cubic MnCr (Pm-3m), 1 + 1 superlattice / r²SCAN (remark: doubtful) / volumetric mass density: 6.266 g cm⁻³ / mean nearest-neighbour distance: 2.640 Å / cell length a: 3.049 Å / average distance from Cr to its 8 nearest neighbors: 2.640 Å / average distance from Mn to its 8 nearest neighbors: 2.640 Å
orthorhombic VWB4 (Pmma), 2 + 2 superlattice / PET-MAD-S 1.6 (machine-learned potential) / formation energy per atom: -0.4 eV atom⁻¹
cubic W3Au (Pm-3n) / HSE / electronic DOS in a window of about ±0.4 eV centered on the Fermi energy: 0.525 states/eV per atom
orthorhombic FeRuSi4 (Pmma), 2 + 2 superlattice / PET-OMat-S (machine-learned potential) / formation energy per atom: -0.4 eV atom⁻¹
antifluorite Mg2C / RPA@r²SCAN (remark: doubtful: it includes the strain energy of another functional's geometry) / formation energy per atom: 0.1 eV atom⁻¹
cubic Pd2Si (Fm-3m) / PET-OMat-S (machine-learned potential) / Hill-averaged shear modulus G_H: 35.36 GPa / polycrystalline Young's modulus (Hill): 98.66 GPa / largest normal-mode wavenumber at the simulation cell's Brillouin-zone center: 307.1 1/cm / Poisson's ratio (Voigt–Reuss–Hill average): 0.395 / longitudinal wave velocity of the polycrystalline aggregate: 4.894 km/s / shear sound speed (polycrystalline): 2.037 km/s
PdPtZn2O4 (R-3m), 1 + 1 superlattice / MACE-MPA-0 (machine-learned potential) / Hill-averaged shear modulus G_H: 42.91 GPa / polycrystalline Young's modulus (Hill): 115.2 GPa / elastic modulus C11: 148.1 GPa / elastic modulus C12: 81.34 GPa / elastic modulus C13: 81.39 GPa / elastic modulus C33: 408.9 GPa
orthorhombic Y2PdAl (Amm2) / HSE (remark: doubtful: it includes the strain energy of another functional's geometry) / formation energy per atom: -0.7 eV atom⁻¹
tetragonal TiZnMg2 (P4/mmm) / r²SCAN+SOC / electronic DOS in a window of about ±0.4 eV centered on the Fermi energy: 0.761 states/eV per atom
Zn2SeS (P4/nmm), 4 + 4 superlattice / GGA-PBEsol / electronic DOS in a window of about ±0.4 eV centered on the Fermi energy: 0.261 states/eV per atom
trigonal CoPdMnNi (P3m1), 3 + 3 superlattice / SevenNet-l3i5 (machine-learned potential) / Hill-averaged shear modulus G_H: 73.73 GPa / polycrystalline Young's modulus (Hill): 201.4 GPa / Poisson's ratio (Voigt–Reuss–Hill average): 0.365 / longitudinal wave velocity of the polycrystalline aggregate: 6.048 km/s / shear sound speed (polycrystalline): 2.784 km/s / elastic Debye temperature θ_D: 405.9 K
monoclinic Ta2Nb5V5 (P2/c), 2 + 2 superlattice / r²SCAN / electronic DOS in a window of about ±0.4 eV centered on the Fermi energy: 1.321 states/eV per atom
tetragonal MgZr2In (P4/mmm) / HSE / mean atomic volume: 22 Å³/atom
orthorhombic CrFePt2 (Pmm2) / WC (remark: not the ground state) / net spin moment: 1.7 μB/atom
YNiCuCd (R3m) / GGA-PBEsol / mean atomic volume: 17 Å³/atom
YInN (P3m1), 2 + 2 superlattice / PET-OMat-S (machine-learned potential) / Hill-averaged shear modulus G_H: 45.02 GPa / polycrystalline Young's modulus (Hill): 114.6 GPa / largest normal-mode wavenumber at the simulation cell's Brillouin-zone center: 407.5 1/cm / Poisson's ratio (Voigt–Reuss–Hill average): 0.273 / longitudinal wave velocity of the polycrystalline aggregate: 4.708 km/s / shear sound speed (polycrystalline): 2.633 km/s